Computed values

compound	symmetry	method	net magnetic moment μ [μB per atom]
brannerite-type ThTi2O6	-	PBE	0.00
Gd2GeCl2	P-3m1	r2SCAN+rVV10	0.00
LuPt2Al	P6_3/mmc	r²SCAN	0.00
TlScF4	P4/mbm	r2SCAN+rVV10	0.00